First-principles data

[r²SCAN] P at the Σ7 (321)[-111] symmetric tilt grain boundary in fcc Cu, most stable interstitial site, one solute atom per 0.96 nm² (remark: this method missed its lab check): segregation energy from substitutional solution in bulk copper (negative when the solute is bound) = -0.33 eV